| formula | symmetry | system | functional | DOS within ~0.2 eV of E_F [states/eV per atom] | E_strained − E_unstrained [meV atom⁻¹] | applied uniaxial stress (σ > 0 for tension) [GPa] |
|---|---|---|---|---|---|---|
| Cs3Bi2 | C2/c, no. 15 | uniaxial [100] strain of +1% | DFT-PBEsol | 1.167 | 0.103 | 0.097 |